crystal	space group	method	atomic volume [Å³/atom]
LaYAu	P4/nmm	r2SCAN	30